{"compound": "Ag", "space_group": "Cmcm, no. 63", "method": "r2SCAN", "remark": "doubtful: the k-mesh, or the interpolation on it, may be too coarse", "a [Å]": 2.883, "cell parameter along the b axis [Å]": 5.038, "unit-cell edge length c [Å]": 9.529, "average distance from each atom to its closest neighbor [Å]": 2.883}